transition-state theory on rev-vdW-DF2//r2SCAN+rVV10 predicts that H2 adsorbed on a full inhibitor layer of octylphosphonic acid (bound by OctPO3H2 + OH* → PC8H18O3* + H2O; 0.7 per nm²) on methylated amorphous SiO2 with 2.8 Si-CH3/nm² and 1.4 OH/nm² (model of SiOCH) (1.45 nm² cell) (remark: r2SCAN+rVV10 missed its lab check on layers' densities and losses; one patch of a glass that a learned potential made; the slab may have a lower form) has a Arrhenius activation energy of molecular desorption (250 °C) of 0.02 eV, a log10 of the rate constant of molecular desorption in s⁻¹ (150 °C) of 12.6, a log10 of the rate constant of molecular desorption in s⁻¹ (250 °C) of 12.7, a log10 of the rate constant of molecular desorption in s⁻¹ (350 °C) of 12.7 and a log10 of the rate constant of molecular desorption in s⁻¹ (450 °C) of 12.7.
transition-state theory on r2SCAN+rVV10 predicts that pentakis(dimethylamido)tantalum adsorbed on a-HfO2 (6.7 OH/nm²) (1.19 nm² cell) (remark: not checked against measurements; a lower, reacted state exists; one patch of a glass that a learned potential made) has a Arrhenius activation energy of molecular desorption (250 °C) of 1.28 eV, a log10 of the prefactor of molecular desorption in s⁻¹ (250 °C) of 20.2, a log10 of the rate constant of molecular desorption in s⁻¹ (150 °C) of 5.0, a log10 of the rate constant of molecular desorption in s⁻¹ (250 °C) of 7.9, a log10 of the rate constant of molecular desorption in s⁻¹ (350 °C) of 9.8 and a log10 of the rate constant of molecular desorption in s⁻¹ (450 °C) of 11.2.
transition-state theory on optB88-vdW//r2SCAN+rVV10 gives tetrakis(dimethylamido)hafnium adsorbed on a full inhibitor layer of butanal (bound by butanal → C4H7O* + ½ H2; 3.8 per nm²) on pristine Ru(0001) (1.57 nm² cell) (remark: not checked against measurements; with estimated vibrations) a Arrhenius activation energy of molecular desorption (250 °C) of 0.83 eV, a log10 of the rate constant of molecular desorption in s⁻¹ (150 °C) of 9.2, a log10 of the rate constant of molecular desorption in s⁻¹ (250 °C) of 11.1 and a log10 of the rate constant of molecular desorption in s⁻¹ (350 °C) of 12.4.
transition-state theory on r2SCAN+rVV10 gives pentakis(dimethylamido)tantalum adsorbed on a full inhibitor layer of aniline (bound by aniline → C6H6N* + ½ H2; 2.0 per nm²) on bare W(110) (1.48 nm² cell) (remark: not checked against measurements; with estimated vibrations) a Arrhenius activation energy of molecular desorption (250 °C) of 1.03 eV, a log10 of the prefactor of molecular desorption in s⁻¹ (250 °C) of 19.6, a log10 of the rate constant of molecular desorption in s⁻¹ (150 °C) of 7.3, a log10 of the rate constant of molecular desorption in s⁻¹ (250 °C) of 9.7 and a log10 of the rate constant of molecular desorption in s⁻¹ (350 °C) of 11.3.
transition-state theory on rev-vdW-DF2//r2SCAN+rVV10 gives tetrakis(dimethylamido)hafnium adsorbed on a full inhibitor layer of butylphosphonic acid (bound by BuPO3H2 + OH* → PC4H10O3* + H2O; 5.4 per nm²), less one molecule per cell, on a-Al2O3 (7.2 OH/nm²) (1.11 nm² cell) (remark: not checked against measurements; one patch of a glass that a learned potential made; the reference layer relaxed to a lower form; the slab has a lower form; with estimated vibrations) a Arrhenius activation energy of molecular desorption (250 °C) of 0.67 eV, a log10 of the rate constant of molecular desorption in s⁻¹ (150 °C) of 11.0 and a log10 of the rate constant of molecular desorption in s⁻¹ (250 °C) of 12.6.
transition-state theory on HSE06-D3(BJ)//r2SCAN+rVV10 gives HfCl4 adsorbed on a full inhibitor layer of butylphosphonic acid (bound by BuPO3H2 + OH* → PC4H10O3* + H2O; 4.7 per nm²) on a-Ta2O5 (4.7 OH/nm²) (1.27 nm² cell) (remark: not checked against measurements; one patch of a glass that a learned potential made; the slab has a lower form; with estimated vibrations) a Arrhenius activation energy of molecular desorption (250 °C) of 0.47 eV, a log10 of the rate constant of molecular desorption in s⁻¹ (150 °C) of 10.9, a log10 of the rate constant of molecular desorption in s⁻¹ (250 °C) of 12.0 and a log10 of the rate constant of molecular desorption in s⁻¹ (350 °C) of 12.7.
transition-state theory on r2SCAN+rVV10 gives (tert-butylimido)tris(dimethylamido)tantalum adsorbed on pristine Mo(110) (1.12 nm² cell) a Arrhenius activation energy of molecular desorption (250 °C) of 4.13 eV, a log10 of the prefactor of molecular desorption in s⁻¹ (250 °C) of 23.4, a log10 of the rate constant of molecular desorption in s⁻¹ (150 °C) of -25.9, a log10 of the rate constant of molecular desorption in s⁻¹ (250 °C) of -16.4, a log10 of the rate constant of molecular desorption in s⁻¹ (350 °C) of -10.0 and a log10 of the rate constant of molecular desorption in s⁻¹ (450 °C) of -5.5.
transition-state theory on ωB97M-V//r2SCAN+rVV10 predicts that tricarbonyl(trimethylenemethane)ruthenium adsorbed on a full inhibitor layer of ethanol (bound by EtOH + OH* → C2H5O* + H2O; 4.1 per nm²) on amorphous TiO2 with 4.1 OH per nm² (1.46 nm² cell) (remark: not checked against measurements; one patch of a glass that a learned potential made; with estimated vibrations) has a Arrhenius activation energy of molecular desorption (250 °C) of 0.63 eV, a log10 of the rate constant of molecular desorption in s⁻¹ (150 °C) of 10.0, a log10 of the rate constant of molecular desorption in s⁻¹ (250 °C) of 11.4 and a log10 of the rate constant of molecular desorption in s⁻¹ (350 °C) of 12.4.
transition-state theory on HSE06-D3(BJ)//r2SCAN+rVV10 gives tetraisopropoxohafnium adsorbed on Cu2O(100) with 5.6 bridging OH per nm² (a model of copper's native oxide) (1.43 nm² cell) (remark: not checked against measurements; crowded by its periodic images; includes a rearrangement of the surface) a Arrhenius activation energy of molecular desorption (250 °C) of 1.66 eV, a log10 of the rate constant of molecular desorption in s⁻¹ (150 °C) of 2.8, a log10 of the rate constant of molecular desorption in s⁻¹ (250 °C) of 6.6, a log10 of the rate constant of molecular desorption in s⁻¹ (350 °C) of 9.2 and a log10 of the rate constant of molecular desorption in s⁻¹ (450 °C) of 11.0.
transition-state theory on r2SCAN+rVV10 gives bis(ethylcyclopentadienyl)ruthenium adsorbed on a full inhibitor layer of butylamine (bound by BuNH2 → C4H11N*; 1.7 per nm²) on NH2/NH-terminated amorphous Si3N4 (4.3 NH2/nm², 4.3 NH/nm²) (1.16 nm² cell) (remark: not checked against measurements; one patch of a glass that a learned potential made; the reference layer relaxed to a lower form; the slab has a lower form; with estimated vibrations) a Arrhenius activation energy of molecular desorption (250 °C) of 1.00 eV, a log10 of the prefactor of molecular desorption in s⁻¹ (250 °C) of 18.2, a log10 of the rate constant of molecular desorption in s⁻¹ (150 °C) of 6.3, a log10 of the rate constant of molecular desorption in s⁻¹ (250 °C) of 8.6 and a log10 of the rate constant of molecular desorption in s⁻¹ (350 °C) of 10.2.
transition-state theory on rev-vdW-DF2//r2SCAN+rVV10 predicts that MoCl5 adsorbed on a full inhibitor layer of 1-hexyne (bound by BuCCH → C6H9* + ½ H2; 5.6 per nm²), less one molecule per cell, on bare TiN(100) (1.78 nm² cell) (remark: not checked against measurements; the adsorbed precursor is ionized, so this holds only at about one per cell; with estimated vibrations) has a Arrhenius activation energy of molecular desorption (400 °C) of 1.14 eV, a log10 of the rate constant of molecular desorption in s⁻¹ (250 °C) of 5.8, a log10 of the rate constant of molecular desorption in s⁻¹ (400 °C) of 8.3 and a log10 of the rate constant of molecular desorption in s⁻¹ (550 °C) of 9.8.
transition-state theory on optB88-vdW//r2SCAN+rVV10 predicts that (cyclopentadienyl)tris(dimethylamido)hafnium adsorbed on a full inhibitor layer of methanethiol (bound by MeSH → CH3S* + ½ H2; 6.1 per nm²), less one molecule per cell, on bare Cu(111) (1.48 nm² cell) (remark: not checked against measurements; with estimated vibrations) has a Arrhenius activation energy of molecular desorption (250 °C) of 0.96 eV, a log10 of the rate constant of molecular desorption in s⁻¹ (150 °C) of 7.7, a log10 of the rate constant of molecular desorption in s⁻¹ (250 °C) of 9.9 and a log10 of the rate constant of molecular desorption in s⁻¹ (350 °C) of 11.4.